DFT results

formula, case, functional, remark, Bader charge of the Ca atom (in the top atomic layer (a covered site)) [e]
H-terminated GaN(0001)-(2×2) with N adatoms, "neutral Ca atom on Ga's site, periodic surface cell, 1.05 nm²", r2SCAN+rVV10, includes a rearrangement of the surface; the polar slab has an unscreened field, 1.49